the ScNi₅Al₄(110) surface (P4/mmm) (4.1 Å film) was studied in DFT-HSE06, where its theoretical band-gap energy equals 0.00 eV.